Calculated properties

Q: What does DFT (PBEsol) give for a germanium-for-aluminum substitution (next to 2 Ag, 6 Al and 4 Cu) in AgCuAl2 (P2/m, no. 10) (under +2.4% of biaxial strain in the (001) plane (on the ordered crystal's own axes), 6.25% Ge)?
A: The density of states within about 0.4 eV of the Fermi level is 0.336 states/eV per atom.

Task: estimate the r2SCAN meta-GGA result for a nitrogen-for-carbon substitution in Al2CS (R3m, no. 160) (under -2% of biaxial strain in the (0001) plane (on the ordered crystal's own axes), 1 in 7) (remark: doubtful: it includes the strain energy of another functional's geometry).
Answer: substitution energy -1.7 eV

Task: estimate the r2SCAN meta-GGA result for MgCdSeS (Cm, no. 8).
Answer: highest zone-centre vibration of the computed cell 321.8 cm⁻¹

Task: estimate the RPBE result for Cu2SnMoS6 (R3).
Answer: density of states within about 0.4 eV of the Fermi level 0.380 states/eV per atom

Task: estimate the r2SCAN meta-GGA result for CuO (P4_2/mmc, no. 131).
Answer: density of states within about 0.2 eV of the Fermi level 0.552 states/eV per atom and mean Fermi velocity 2.971 10⁵ m/s

Q: What does DFT-LDA give for a nanosheet of 4H-SnS2 (4 layers) (remark: doubtful)?
A: The electron affinity is 5.9 eV.
Experiment gives SnS2 (P-3m1) an electron affinity of 4.16 eV (single crystal, 300 K, slight surface contamination, possible band bending, XPS and IPES).

Task: estimate the revPBE+D3(BJ) result for a nanosheet of SnGeS2Se2 (Pm, no. 6) (3 layers) (remark: doubtful).
Answer: electron affinity 5.3 eV

Q: What does r2SCAN meta-GGA give for LuScOs4 (P6_3mc, no. 186)?
A: The density is 16.03 g/cm³, the mean distance to the nearest neighbour is 2.714 Å, the lattice constant a is 5.198 Å, the lattice constant c is 8.686 Å, the mean distance from Lu to its 16 nearest neighbours is 3.101 Å and the mean distance from Sc to its 16 nearest neighbours is 3.101 Å.

Task: estimate the DFT (PBE) result for TiBiRu2O6 (R3) (remark: doubtful: the cell and its end members may not have kept one structure).
Answer: energy of mixing from BiRuO3 and TiRuO3 in the R3c structure 82.63 meV/atom

Q: What does MS2 give for a germanium-for-indium substitution in InBP2 (P3m1, no. 156) (1 in 9)?
A: The density of states within about 0.4 eV of the Fermi level is 0.161 states/eV per atom.

Task: estimate the optB88-vdW result for BaZnOS (Cmcm).
Answer: formation energy -2.1 eV/atom

Q: What does r2SCAN meta-GGA give for CuPt-ordered In0.5Ga0.5P (11-20) (R3m, no. 160) (4.0 Å film)?
A: The mean distance to the nearest neighbour is 2.341 Å, the distance between the film's outermost nuclei is 2.628 Å and the shortest distance between two atoms is 2.281 Å.